First-principles data

gaseous SiCl3(NHtBu), name: (tert-butylamino)trichlorosilane by binary-encounter-Bethe (BEB) theory on G0W0 levels//ωB97X-D3(BJ) (remark: this method missed its lab check) -> maximum total electron ionization cross section σ_max 26.5 Å²
gaseous GaMe2(acac), name: (acetylacetonato)dimethylgallium by binary-encounter-Bethe (BEB) theory on Hartree-Fock orbitals with an ωB97M-V threshold (remark: this method missed its lab check) -> maximum total electron ionization cross section σ_max 22.1 Å²
gaseous BH2I, name: iodoborane by binary-encounter-Bethe (BEB) theory on Hartree-Fock orbitals with an ωB97M-V threshold (remark: this method missed its lab check) -> maximum total electron ionization cross section σ_max 7.90 Å²
gaseous Pd(OH)(Me-amd), name: (N,N'-dimethylacetamidinato)(hydroxo)palladium by binary-encounter-Bethe (BEB) theory on G0W0 levels//ωB97X-D3(BJ) (remark: not checked against measurements) -> maximum total electron ionization cross section σ_max 24.8 Å², position of the maximum in the electron ionisation cross-section 78 eV
gaseous AlMe2(tBu), name: (tert-butyl)dimethylaluminium by binary-encounter-Bethe (BEB) theory on Hartree-Fock orbitals with an ωB97M-V threshold (remark: this method missed its lab check) -> maximum total electron ionization cross section σ_max 20.0 Å²